Calculations on defect-free O site near the all-amorphous interface of Al₂O₃ on InGa₃Zn₂O₈ (5.2 Å into the amorphous Al2O3 from interface 1, total charge +1, reaction: O-H → H on another O, sought towards the channel's middle) with r²SCAN (remark: one path at one site in one model; the reactants have a lower arrangement; only H's modes are counted; not checked against measurements) yield a ZPE(TS) − ZPE(initial state), H isotope of -0.140 eV, a ZPE correction to the forward barrier (D) of -0.099 eV, a ZPE correction to the reverse activation energy (H) of -0.130 eV, a zero-point vibrational energy correction to the reverse activation barrier, deuterium isotope of -0.092 eV, a ZPE correction to the reaction energy (H) of -0.009 eV and a reaction ZPE change, products minus reactants, with D of -0.007 eV.
Calculations on a Si dangling bond backed by two Si and one Ge near the interface of the HfO₂/SiO₂ stack on Si₀.₇₅Ge₀.₂₅(001) strained to Si (0.4 Å into the Si0.75Ge0.25 from interface 1, the upper (001) face of Si0.75Ge0.25 against SiO2, total charge 0, reaction: Si-H → H in one of that atom's back bonds) with r²SCAN (remark: one path at one site in one model; only H's modes are counted; the same calculation in HSE06 missed its lab check) yield a ZPE(TS) − ZPE(initial state), H isotope of -0.050 eV, a ZPE correction to the forward barrier (D) of -0.035 eV, a ZPE correction to the reverse activation energy (H) of -0.021 eV, a zero-point vibrational energy correction to the reverse activation barrier, deuterium isotope of -0.015 eV, a ZPE correction to the reaction energy (H) of -0.029 eV and a reaction ZPE change, products minus reactants, with D of -0.020 eV.
With r²SCAN, we obtain for a Si3≡Si• dangling bond near the SiO₂/Si(001) interface, model 3 (0.8 Å into the Si from interface 2, total charge 0, reaction: Si• + H2 → Si-H + H) (remark: one path at one site in one model; the end was held apart, and is no minimum; a doubtful saddle; no saddle lies above both ends; only H's modes are counted; the same calculation in HSE06 missed its lab check) a ZPE(TS) − ZPE(initial state), H isotope of -0.104 eV, a ZPE correction to the forward barrier (D) of -0.074 eV, a ZPE correction to the reverse activation energy (H) of 0.000 eV, a zero-point vibrational energy correction to the reverse activation barrier, deuterium isotope of 0.000 eV, a ZPE correction to the reaction energy (H) of -0.104 eV and a reaction ZPE change, products minus reactants, with D of -0.074 eV.
With r²SCAN, we obtain for a C DB with three Si nearest neighbours near the interface of SiO₂/4H-SiC, polar faces (0.8 Å into the 4H-SiC from interface 2, the C face, (000-1), of 4H-SiC against SiO2, total charge 0, reaction: C-H + H′2 → C-H′ + HH′) (remark: one path at one site in one model; only H's modes are counted, with one too many at the saddle; the same calculation in HSE06 missed its lab check) a ZPE(TS) − ZPE(initial state), H isotope of 0.104 eV, a ZPE correction to the forward barrier (D) of 0.074 eV, a ZPE correction to the reverse activation energy (H) of 0.082 eV, a zero-point vibrational energy correction to the reverse activation barrier, deuterium isotope of 0.058 eV, a ZPE correction to the reaction energy (H) of 0.022 eV and a reaction ZPE change, products minus reactants, with D of 0.016 eV.